DFT results

formula	case	functional	remark	average phonon-defect scattering rate at 2 THz due to force-constant changes only [ns⁻¹]	average phonon-defect scattering rate at 3 THz due to force-constant changes only [ns⁻¹]	average phonon-defect scattering rate at 4 THz due to force-constant changes only [ns⁻¹]	average phonon-defect scattering rate at 6 THz due to force-constant changes only [ns⁻¹]	average phonon-defect scattering rate at 8 THz due to force-constant changes only [ns⁻¹]	average phonon-defect scattering rate at 12 THz due to force-constant changes only [ns⁻¹]
MgO	Bi incorporated on the Mg sublattice, defects of charge +3 at 1 × 10²⁰ cm⁻³, no scattering by free electrons or holes	HSE06 (partly with r2SCAN force constants) + T-matrix and Boltzmann transport	the same calculation in r2SCAN missed its lab check on dopants that give free carriers; the defect's scattering is probably a little low	0.38	1.9	4.5	25	140	240